Computed values

r2SCAN predicts that TaHfAlO₆ in P4₂nm, #102 has a bulk modulus B of 233 GPa.
r2SCAN+rVV10 gives ScPb₅KO₁₂ in C2/m, #12 a bulk modulus B of 69 GPa.
r2SCAN+rVV10 gives CdBeTe2 in Cc a bulk modulus B of 51 GPa.
r2SCAN gives HfGd₂O₅ in Pnma, #62 a bulk modulus B of 129 GPa.
r2SCAN+U gives FeCaGe₂O₆ in C2/c, #15 a bulk modulus B of 109 GPa.
r2SCAN+U predicts that Sr3Cu2Mo4O16 in P-1 has a bulk modulus B of 38 GPa.
r2SCAN+rVV10 gives SrLi₄K₂Ge₂₄P₂₄ in P4/m, #83 a bulk modulus B of 32 GPa.
r2SCAN gives Bi₇Y₈Te₉ in P-4m2, #115 a bulk modulus B of 61 GPa.
r2SCAN+U+rVV10 gives AlNi₂NaO₆ in C2/m, #12 a bulk modulus B of 82 GPa.
r2SCAN gives Sn₂Ti₃O₈ in R32, #155 a bulk modulus B of 33 GPa.
r2SCAN gives HfZrO₄ (HZO) in P2/c, #13 a bulk modulus B of 170 GPa.
r2SCAN predicts that Hf₃Ge₂SiO₁₂ in C2/c, #15 has a bulk modulus B of 244 GPa.
r2SCAN+rVV10 predicts that SiS₂ (silicon disulfide) in P2₁/c, #14 has a bulk modulus B of 19 GPa.
r2SCAN gives Ag₅Tl₂O₆ in P-31m, #162 a bulk modulus B of 111 GPa.
r2SCAN gives Sc6Os6Ga16Al in Fm-3m a bulk modulus B of 124 GPa.
r2SCAN predicts that Al₃FeAc₄O₁₂ in Im-3m, #229 has a bulk modulus B of 198 GPa.